a VFe<sub>2</sub>Pt<sub>3</sub>(110) slab (P4/mmm, tetragonal) (7.6 Å film) was studied in PET-OMat-S (machine-learned potential), where its specific surface energy equals 2.31 J/m^2. Within HSE06, a CoCr<sub>2</sub>Se<sub>4</sub>(110) slab (C2/m, monoclinic) (10.2 Å film) is found to have a mean density of states in a window of roughly ±0.2 eV centred on E<sub>F</sub> of 0.153 states/eV per atom, a spin polarization near the Fermi level of 99.39 % and a largest atomic spin magnetic moment of 3.231 μ_B. Within PBEsol, ordered Ga<sub>0.125</sub>Al<sub>0.875</sub>Sb (Pmm2, orthorhombic) is found to have a mean atomic volume of 29.3 Å^3/atom. Within HSEsol, Mg<sub>2</sub>CuInSe<sub>4</sub> (Cm, monoclinic) is found to have a computed largest energy gap near the Fermi level of 0.932 eV and a computed E<sub>gap</sub> (HOMO-LUMO) of 0.932 eV. LaYBi (P4/nmm, tetragonal) was studied in HSE06 (remark: doubtful: it includes the strain energy of another functional's geometry), where its ΔH<sub>f</sub> equals -0.89 eV per atom. Within r²SCAN+D3(BJ)-ATM, the (010) surface of YHOS (P21/m) (7.7 Å film) is found to have an E<sub>vac</sub> − E<sub>CBM</sub> of 1.96 eV. A neutral Np vacancy in NpH3 (P-3m1) (48-atom cell, H-rich) was studied in r²SCAN (remark: doubtful: it includes the strain energy of another functional's geometry), where its formation energy E<sub>f</sub> equals 2.16 eV. A neutral native Ti interstitial (Ti<sub>i</sub>) in HfTiSi (Pnma, orthorhombic) (24-atom cell) was studied in TPSS, where its mean density of states in a window of roughly ±0.4 eV centred on E<sub>F</sub> equals 0.875 states/eV per atom.